Computed values

* Mn6Al2BC [R-3m]: PET-OMat-S (machine-learned potential) bulk modulus B0 161 GPa
* Be₃Ba₃As₂PH₃ [R3], (101̄0) plane strained biaxially by +2.4%: HSE cell volume per atom 18.6 A^3/atom
* ZnCu₂CrN [P4/mmm], (001)-plane biaxial strain: -4.5%, cell clamped out of plane: LDA density of electronic states g(E) within roughly 0.2 eV on either side of the Fermi level 0.497 states/eV per atom, spin polarization ratio near the Fermi energy 19.58 %, maximum spin magnetic moment on a single atom 0.700 μB, magnetocrystalline anisotropy energy (positive for an easy axis) -0.002 meV/atom, Ku -0.040 MJ/m³, atomic orbital magnetic moment (most magnetic element) -0.004 μB
* EuGe₂P₂ [R3̄m]: rev-vdW-DF2 calculated electronic band gap 0.00 eV
* Cu₂IrNi₄ [C2/m]: PET-OMat-S (machine-learned potential) formation energy from the elements 0.03 eV atom⁻¹
* Pt₃Co₃ReMn₂V₃ [P1̄], (100) plane strained biaxially by -1.5%: r²SCAN (remark: doubtful) cell volume per atom 13.1 A^3/atom
* RuCs₄O₄ [C2/m]: GGA-PBEsol (remark: doubtful: the gap is so narrow that the bands may be inverted) electron effective mass 2.92 mₑ
* Al₃Co₄V [P4/mmm]: r²SCAN cell volume per atom 11.5 A^3/atom